Compound; Space group; Functional; Density [g/cm3]; E_hull (compound itself excluded from the hull) [meV atom⁻¹]; Cohesion energy [eV atom⁻¹]
In2GeSe5; C2221; r²SCAN+rVV10; 5.11; 20; 3.37